Formula & Space group & Case & Functional & Result \\
\hline
triclinic Sn6Ge5Si & P1 & neutral germanium vacancy (VGe) (site 4 of 5), 24 atoms/cell & r2SCAN+rVV10 & electronic density of states near the Fermi level (within about 0.4 eV) 0.182 states/eV per atom \\
monoclinic HfZr2TiSi4 & Pm & sodium substitutional on zirconium (NaZr) (site 1 of 2), 1 in every 8 substituted & PBE & electronic density of states near the Fermi level (within about 0.4 eV) 0.401 states/eV per atom \\
tetragonal niobium carbide & I4/mmm & boron substitutional on carbon (BC), +1.6% biaxial strain in the (001) plane, 1/16 doping & BLYP & electronic density of states near the Fermi level (within about 0.4 eV) 0.395 states/eV per atom \\
cubic BaSrNb2O6 & Fm-3m & neutral niobium vacancy (VNb), 30 atoms/cell & PBEsol & electronic density of states near the Fermi level (within about 0.4 eV) 0.074 states/eV per atom \\
Mo6AlSi & Pm-3 & - & LDA & electronic density of states near the Fermi level (within about 0.4 eV) 0.483 states/eV per atom \\
monoclinic niobium dioxide & C2/m & - & PBEsol & electronic density of states near the Fermi level (within about 0.4 eV) 0.315 states/eV per atom \\
tetragonal FeNiB2 & I-4m2 & - & r²SCAN & electronic density of states near the Fermi level (within about 0.4 eV) 0.412 states/eV per atom; spin polarization near the Fermi level -2.55 %; largest on-site spin moment 1.484 μB \\
trigonal TaSi3C4 & P3m1 & neutral carbon vacancy (VC) (site 2 of 4), 32 atoms/cell & PBE & electronic density of states near the Fermi level (within about 0.4 eV) 0.303 states/eV per atom \\
hexagonal PtAs & P63/mmc & - & PBE & electronic density of states near the Fermi level (within about 0.4 eV) 0.513 states/eV per atom \\
monoclinic Ag2CuSn & P21/m & at a (001) biaxial strain of -1.2%, indices referred to the ordered structure's axes & optB88-vdW & electronic density of states near the Fermi level (within about 0.4 eV) 0.257 states/eV per atom \\
trigonal ScAgSn & P31m & aluminum substitutional on tin (AlSn) (next to 6 Ag and 3 Sc), 1 in every 9 substituted & r²SCAN & electronic density of states near the Fermi level (within about 0.4 eV) 0.293 states/eV per atom \\
ZnSiP2 & R3m & Se substituting for P (next to 1 Si and 3 Zn), 1 in 14 & PBE & electronic density of states near the Fermi level (within about 0.4 eV) 0.155 states/eV per atom \\